DFT results

Sc2AgAl9 (space group P4/mmm) was studied in r2SCAN, where its shear modulus equals 49.7 GPa, its Young's modulus equals 127 GPa, its Poisson ratio equals 0.27, its density equals 3.61 g/cm³, its hydrostatic bulk modulus equals 93.2 GPa and its universal anisotropy index equals 0.19.
Within r2SCAN, Ca2MgPt7P3 (space group I-4m2) is found to have a field gradient Vzz (Ca) of 0.44 ×10²¹ V/m², a field gradient's asymmetry (Ca) of 0.18, a quadrupole coupling size (Ca) of 0.437 MHz, a highest NQR line (Ca) of 0.093 MHz, a field gradient Vzz (Mg) of 0.10 ×10²¹ V/m² and a field gradient's asymmetry (Mg) of 0.00.
Within r2SCAN, Sr₅Ge₃F (space group I4/mcm, no. 140) is found to have a mean Bader charge (Sr) of 1.34 e, a mean Bader charge (Ge) of -1.94 e and a mean Bader charge (F) of -0.91 e.
InP (space group P4₂/mnm, no. 136) was studied in r2SCAN+rVV10, where its energy above hull equals 79 meV/atom, its cohesive energy equals 3.37 eV/atom and its density equals 4.51 g/cm³. Measurements on InP (F-43m) find a cohesive energy of 3.48 eV per atom and a density of 4.8 g/cm³ (given as specific gravity).
Co₂Al₅ (space group P6₃/mmc, no. 194) was studied in r2SCAN, where its resistivity times mean free path along worst axis equals 67.8 ×10⁻¹⁶ Ω m².
C4H12N2O6V2 (space group P21/c) was studied in r2SCAN+U+rVV10, where its electron density of states mass equals 9.5 m_e, its effective density of conduction states at 300 K equals 7.4e+20 per cm³, its distance to the next conduction band equals 0.00 eV, its hole mass equals 17 m_e, its hole density of states mass equals 14 m_e and its effective density of valence states at 300 K equals 1.3e+21 per cm³.
(NH₄)₂HPO₃·H₂O (space group P2₁/c, no. 14) was studied in r2SCAN+rVV10 shifted to the HSE06 gap, where its onset of direct absorption at 1 per μm equals 7.71 eV, its computed onset above band gap equals 0.44 eV, its onset of direct absorption at 10 per μm equals 8.13 eV, its direct absorption at 589 nm equals 0.00 per μm and its efficiency of an ideal solar cell 0.5 μm thick by direct absorption equals 0.0 %.
VW₆Mo (space group P4/mmm, no. 123) was studied in r2SCAN, where its volume equals 15.5 Å³ per atom.